Computed values

Within r2SCAN+rVV10, Al-substituted anatase TiO$_2$ with 4 Al on the Ti sublattice and 2 vacancies on the O sublattice per 8 f.u. (lowest-energy configuration found, zero stress, space group P1) (remark: not checked against measurements; the anatase cell is probably only metastable; the anatase cell is partly reconstructed) is found to have an O-projected weight of the valence band edge of 0.96, a Ti character of the CBM of 0.92 and an O character of the CBM of 0.07. Within r2SCAN+rVV10, TiO$_2$ in the rutile structure ((111) film, 25% of the mismatch with WO$_2$ accommodated elastically, space group C2/c) (remark: not checked against measurements) is found to have an O-projected weight of the valence band edge of 0.96 and a Ti character of the CBM of 0.96. rutile TiO$_2$ with 2 La_Ti and 1 V_O per 8-f.u. cell (lowest-energy configuration found, zero stress, space group P1) was studied in r2SCAN+rVV10 (remark: not checked against measurements; the rutile cell is probably only metastable; the rutile cell is partly reconstructed), where its O-projected weight of the valence band edge equals 0.96, its Ti character of the CBM equals 0.89 and its O character of the CBM equals 0.10. Within r2SCAN+rVV10, LaScO$_3$ crystallized in a perovskite lattice (coherently strained (001) film, biaxial ε$_∥$ = -2%, P21/m symmetry) (remark: not checked against measurements) is found to have an O-projected weight of the valence band edge of 0.96, a Sc character of the CBM of 0.58 and a La character of the CBM of 0.37. Within r2SCAN+rVV10, rutile TiO2 ((100) film strained 25% of the way to the lattice of IrO2, space group P42/mnm) (remark: not checked against measurements; its symmetry isn't settled) is found to have an O-projected weight of the valence band edge of 0.98 and a Ti character of the CBM of 0.97. MgO:Ca (rock salt, 8 Ca_Mg in 16 f.u.) (one SQS supercell relaxed to zero stress, P1 symmetry) was studied in r2SCAN+rVV10 (remark: not checked against measurements), where its O-projected weight of the valence band edge equals 0.98, its Ca character of the CBM equals 0.40, its O character of the CBM equals 0.32 and its Mg character of the CBM equals 0.27. Within r2SCAN+rVV10, anatase-phase TiO$_2$ (coherently strained (112) film, biaxial ε$_∥$ = +3%, C2/c symmetry) (remark: not checked against measurements) is found to have an O-projected weight of the valence band edge of 0.98 and a Ti character of the CBM of 0.98. Within r2SCAN+rVV10, anatase TiO2 with 1 Be for Ti and 1 W for Ti in 8 formula units (lowest arrangement found, stress-free, space group P1) (remark: not checked against measurements) is found to have an O-projected weight of the valence band edge of 0.96 and a Ti character of the CBM of 0.97. rutile TiO2 with 1 Nd for Ti and 1 F for O in 8 formula units (lowest arrangement found, stress-free, space group P1) was studied in r2SCAN+rVV10 (remark: not checked against measurements; the rutile cell is partly reconstructed; 4f levels left out), where its O-projected weight of the valence band edge equals 0.96, its Ti character of the CBM equals 0.94 and its O character of the CBM equals 0.05. Within r2SCAN+rVV10, anatase TiO2 with 1 Ga for Ti and 1 P for Ti in 8 formula units (lowest arrangement found, stress-free, space group P1) (remark: not checked against measurements) is found to have an O-projected weight of the valence band edge of 0.95, a Ti-projected weight of the valence band edge of 0.05 and a Ti character of the CBM of 0.97. Within r2SCAN+rVV10, MgO:Be (rock salt, 1 Be_Mg in 16 f.u.) (fully optimized at 0 GPa, R3m space group) (remark: not checked against measurements) is found to have an O-projected weight of the valence band edge of 0.98, an O character of the CBM of 0.50, a Mg character of the CBM of 0.43 and a Be character of the CBM of 0.07. rutile-type TiO$_2$ with 2 Ga and 1 Mo substituted on the Ti sublattice per 8-formula-unit cell (zero-stress geometry, most favorable configuration found, SG Imm2) was studied in r2SCAN+rVV10 (remark: not checked against measurements), where its O-projected weight of the valence band edge equals 0.99, its Mo character of the CBM equals 0.55, its Ti character of the CBM equals 0.23 and its O character of the CBM equals 0.22.